First-principles data

Y2Bi [No. 62]
functional: r2SCAN+rVV10
nearest-neighbour bond length d(Y–Bi): 3.14 Å

K3Mn4F12 [No. 229]
functional: HSE06 hybrid DFT
calculated band gap in one spin channel: 9.19 eV

Hf2VIn [No. 123]
functional: r2SCAN meta-GGA
net magnetic moment μ: 0.42 μB/atom

Zr2TiInO [P4/mmm]
functional: r2SCAN meta-GGA
DOS(E_F): 0.57 per eV per atom